PET-MAD-S 1.6 (machine-learned potential) predicts that ordered Cd0.375Zn0.625S0.75Se0.25 in P3m1, No. 156 has a lowest optical phonon frequency at Γ (imaginary shown as negative) of 21.17 1/cm. MACE-MPA-0 (machine-learned potential) gives scandium gallium nitride (Sc6Ga2N) in Fm-3m, No. 225 a polycrystalline longitudinal sound velocity of 6.034 km s⁻¹, a polycrystalline transverse sound velocity of 3.615 km s⁻¹ and a ΘD (elastic) of 446.0 K. PBEsol predicts that AlB2-type YB2 in P6/mmm has an elastic constant C33 of 350.8 GPa, an elastic constant C44 of 171.7 GPa, a ν (Hill average) of 0.145, a polycrystalline longitudinal sound velocity of 8.663 km s⁻¹, a polycrystalline transverse sound velocity of 5.584 km s⁻¹ and a ΘD (elastic) of 801.0 K. SG4 gives Ca3Au2AgIn3 in P-62m (remark: doubtful) a density of electronic states g(E) within roughly 0.2 eV on either side of the Fermi level of 0.526 states/eV per atom.